Crystal, Space group, Method, Result
YMg3Ga2, "Immm, No. 71", r2SCAN, spectral width of the hyperbolic regime 0.00 eV; average imaginary part of the interband relative permittivity (800–2500 nm) 38
C14H22CoN4O10, "P-1, No. 2", r²SCAN+rVV10, closest H–O contact distance 0.98 Å; closest H–C contact distance 1.08 Å; closest N–O contact distance 1.25 Å; closest N–C contact distance 1.34 Å; closest Co–O contact distance 2.07 Å
Sr2CuO2Br2, "I4/mmm, No. 139", HSE06, calculated band-gap energy 2.69 eV
LiCuO2, "C2/m, No. 12", r2SCAN, b-axis electron effective mass 0.61 m_0; out-of-plane (⊥ ab) electron effective mass m* 0.69 m_0; conduction-band effective mass along a 7.3 m_0
Ra2ZnTeO6, Fm-3m, r2SCAN, avg. Bader vol. (Ra) 23.7 Å3; avg. Bader vol. (Zn) 9.3 Å3; avg. Bader vol. (Te) 8.6 Å3; avg. Bader vol. (O) 12.8 Å3
SrCu4TiO(PO4)4, "P42_12, No. 90", r²SCAN+U, occupation n_2p per O atom 5.1; barycentre of the filled part of the O 2p band referenced to the valence band edge Ev -3.00 eV
Ir2Cu2Zn3, P-1, r2SCAN, Ir 5d partial density of states at the Fermi level per eV per Ir atom 0.84; Cu 3d partial density of states at the Fermi level per eV per Cu atom 0.13; Zn 3d partial density of states at the Fermi level per eV per Zn atom 0.015
Cs2Au2TiTe4, "C222, No. 21", r²SCAN+rVV10, Cs-site Vzz -4.60 ×10²¹ V/m²; EFG asymmetry (Cs) 0.20; absolute value of eQV_zz/h at the cesium nucleus 0.381 MHz; Cs NQR frequency ν_NQR (highest line) 0.081 MHz; Ti-site Vzz -0.95 ×10²¹ V/m²; EFG asymmetry (Ti) 0.04
C36H42Cr, "C2, No. 5", r²SCAN+rVV10, density of states effective mass for electrons 8.0 m_0; effective conduction band density of states (300 K) 5.7e+20 cm⁻³; gap to the next-higher conduction band in the same spin channel 0.07 eV; energy distance to the bottom of the conduction band of opposite spin 0.02 eV; mh* (DOS) 9.3 m_0; 300 K effective density of valence-band states NV 7.1e+20 cm⁻³
MnCoGe, "P3m1, No. 156", r2SCAN, avg. Bader vol. (Mn) 10.9 Å3; avg. Bader vol. (Co) 12.5 Å3; avg. Bader vol. (Ge) 15.1 Å3
alpha-Zr2O(PO4)2, -, r2SCAN, mn* at 3° to the bc-plane normal 1.2 m_0; b-axis electron effective mass 1.6 m_0; electron effective mass along a direction 3° from [001] 25 m_0
SiPI, "Pca2_1, No. 29", r²SCAN+rVV10, absolute value of eQV_zz/h at the iodine nucleus 1225 MHz; I NQR frequency ν_NQR (highest line) 367 MHz
BaAl2GeSi, P3m1, r2SCAN, density of states at the Fermi energy 0.092 per eV per atom
Cs2SrThO4, "P2/m, No. 10", r2SCAN, atomic volume 21.0 Å3/atom
Na2Mn2CrO6, "C2, No. 5", r²SCAN+U, net magnetic moment μ 0.18 μB per atom
Mg3Rh2Pd, Cmmm, r2SCAN, formation energy -0.58 eV atom⁻¹